1. Ru (0001), bare, reaction HfCp(NMe2)3 → C11H22HfN3* + H* (by C-H scission; HfCp(NMe2)3 = (cyclopentadienyl)tris(dimethylamido)hafnium) at a full inhibitor layer of benzenethiol (bound by PhSH → C6H5* + S* + ½ H2; 1.9 per nm²), cell footprint 1.57 nm²: r2SCAN+rVV10 (remark: the inhibitors move aside, over an unknown barrier) atoms-in-molecules (AIM) charge of the reacting C atom at the transition state 0.33 e, atoms-in-molecules (AIM) charge of the reacting H atom at the transition state -0.12 e
2. noncrystalline SiO2 with a surface Si-CH3 concentration of 4.1 per nm², reaction C-H* + RuO4 → C-(RuO4·H)*, cell footprint 1.45 nm²: r2SCAN+rVV10 (remark: one patch of a glass that a learned potential made; the slab may have a lower form) atoms-in-molecules (AIM) charge of the reacting C atom at the transition state -0.80 e, atoms-in-molecules (AIM) charge of the reacting H atom at the transition state 0.44 e
3. Mo (110), bare, reaction Mo(PhEt)2 → C16H19Mo* + H* (by C-H scission; Mo(PhEt)2 = bis(ethylbenzene)molybdenum) at a full inhibitor layer of (dimethylamino)trimethylsilane (bound by SiMe3(NMe2) → SiC5H14N* + ½ H2; 2.0 per nm²), cell footprint 1.54 nm²: r2SCAN+rVV10 (remark: an unconfirmed saddle) atoms-in-molecules (AIM) charge of the reacting C atom at the transition state -0.28 e, atoms-in-molecules (AIM) charge of the reacting H atom at the transition state -0.20 e
4. bare W(110) facet, reaction W(CO)6 → W(CO)5* + CO* (dissociative adsorption), cell cross-section 1.13 nm² parallel to the surface: r2SCAN+rVV10 (remark: the saddle covers only a later part of the step) Bader partial charge of the reacting carbon atom at the transition state -0.38 e
5. diamond(111), with one H on each top C atom, reaction C-H* + MoO2Cl2 → C-MoO2Cl* + HCl (ligand exchange on a hydrogen-ended surface), cell cross-section 0.88 nm² parallel to the surface: r2SCAN+rVV10 Bader partial charge of the reacting carbon atom at the transition state -0.16 e, Bader partial charge of the reacting hydrogen atom at the transition state 0.22 e, Bader partial charge of the reacting molybdenum atom at the transition state 2.08 e, Bader partial charge of the reacting chlorine atom at the transition state -0.35 e
6. Cu (111), bare, reaction HfCp2Cl2 → C10H9Cl2Hf* + H* (by C-H scission; HfCp2Cl2 = dichlorobis(cyclopentadienyl)hafnium), cell footprint 0.88 nm²: r2SCAN+rVV10 atoms-in-molecules (AIM) charge of the reacting C atom at the transition state -0.36 e, atoms-in-molecules (AIM) charge of the reacting H atom at the transition state -0.09 e
7. bare TiN(100), reaction [C4H9O3P]H* + RuO4 → [C4H9O3P]ORuO2(OH)* at a full inhibitor layer of butylphosphonic acid (bound by BuPO3H2 → PC4H10O3* + ½ H2; 5.6 per nm²), 1.78 nm² cell: r2SCAN+rVV10 (remark: an unconfirmed saddle; its electronic state is in doubt) atoms-in-molecules (AIM) charge of the reacting C atom at the transition state -0.08 e, atoms-in-molecules (AIM) charge of the reacting H atom at the transition state 0.45 e